Calculated properties

| Crystal | Space group | Functional | Result | measured |
|---|---|---|---|---|
| CdIn2GeN4 | Pmn21 | G₀W₀@r2SCAN, before the exciton | calculated band gap by G0W0, before the exciton 1.37 eV | - |
| MgAl6O10 | Cm | r2SCAN, harmonic | lowest optical phonon at Γ (negative if imaginary) by r2SCAN 70 cm⁻¹; highest phonon at Γ without the LO shift by r2SCAN 923 cm⁻¹; lowest phonon among the waves that double the cell (negative if imaginary) by r2SCAN 35 cm⁻¹; most imaginary phonon (negative, or 0 if there is none) by r2SCAN 0 cm⁻¹; top of the phonon spectrum by r2SCAN 925 cm⁻¹; mean phonon frequency by r2SCAN 488 cm⁻¹ | - |
| Ti4CN3 | R-3m | Meep, on r2SCAN | wire-grid extinction ratio at 365 nm 19.1 dB; wire-grid transmittance at 365 nm 69 % | - |
| wurtzite CdS | P63mc | Boltzmann equation in r2SCAN+rVV10 | share of the lattice thermal conductivity that is tunnelling between modes at 300 K by the Boltzmann equation in r2SCAN 0.42 %; ratio of the lattice thermal conductivity in r2SCAN with dispersion forces at 300 K in the best direction to that in the worst 1.08; lattice thermal conductivity in r2SCAN with dispersion forces at 300 K in the worst direction 10.42 W/(m K); mean width of the phonons, as a share of their frequency, in r2SCAN with dispersion forces at 300 K 0.9 %; mean lattice thermal conductivity at 300 K by the Boltzmann equation in r2SCAN 10.70 W/(m K) | thermal conductivity 0.16 W/(cm K) (283 K) |